Simulation summary

## MnCo5 [P-62m]
r²SCAN results
formation energy from the elements: 0.09 eV atom⁻¹

## Al₂PbBr₈ [#12]
r2SCAN+rVV10 results
formation energy from the elements: -1.19 eV atom⁻¹

## ZrGeTe3 [Pnma]
r2SCAN+rVV10 results
formation energy from the elements: -0.62 eV atom⁻¹

## PdBaGe₂ [#63]
r²SCAN results
formation energy from the elements: -0.65 eV atom⁻¹

## Pt₃CaB [#99]
r²SCAN results
formation energy from the elements: -0.78 eV atom⁻¹

## Ta₂Nd₃N₆ [#139], ISPIN = 1
r²SCAN results
formation energy from the elements: -1.58 eV atom⁻¹

## defect chalcopyrite CdAl2S4 [I-4]
r2SCAN+rVV10 results
formation energy from the elements: -1.15 eV atom⁻¹

## Ca2CoIrO6 [P21/c]
r²SCAN results
formation energy from the elements: -1.97 eV atom⁻¹

## Y₄TeS₂ [#166]
r2SCAN+rVV10 results
formation energy from the elements: -1.76 eV atom⁻¹

## AlV [#123]
r²SCAN results
formation energy from the elements: -0.30 eV atom⁻¹

## KInW2O8 [P-3m1]
r²SCAN results
formation energy from the elements: -2.24 eV atom⁻¹

## Ca2Ga7Ge [P-4m2]
r²SCAN results
formation energy from the elements: -0.37 eV atom⁻¹